First-principles data

r2SCAN meta-GGA gives a Ge substitutional on Hf in HZO [No. 7] (total magnetic moment 1 μB for q = +1 and 0 μB for q = 0) (remark: the host also self-traps holes; such energies were too low in their lab check) a vertical optical ionization energy, hole to the valence band, initial charge state +1 of 1.25 eV.